Calculated properties

At the HSE06 on r2SCAN geometries level, a Zn atom (bonded to 4 O; 3.95 Å from the defect) at an O vacancy (charge 0; the missing O was bonded to 2 In and 1 Ga; nearest metals Ga at 1.5 Å, In at 1.8 Å, In at 2.4 Å, Zn at 3.2 Å and Zn at 3.2 Å) in non-crystalline InGaZnO4 formed by cooling at 3 kelvin per picosecond (remark: such values missed their lab check; a learned potential made the glass) shows a ⁶⁷Zn quadrupole coupling constant (C_Q) of 10.8 MHz. At the transition-state theory on RPBE//r2SCAN+rVV10 level, the etch step (*O)2SiF2 + PF5(g) → (*O)SiF3 + *OPF4 (PF5 breaking the Si-O back bond; once the site has reacted with 1 HF) on α-cristobalite SiO2(101) surface with 4.9 single silanols/nm² (1.63 nm² supercell) (remark: r2SCAN+rVV10 missed its lab check on barriers; a barrierless path may exist) shows a log₁₀ of the barrier-crossing rate (s⁻¹ per free site) from the gas phase at 25 °C and 1 Torr of -46.9, a log₁₀ of the barrier-crossing rate (s⁻¹ per free site) from the gas phase at 250 °C and 1 Torr of -27.3 and a log₁₀ of the barrier-crossing rate (s⁻¹ per free site) from the gas phase at 600 °C and 1 Torr of -16.6.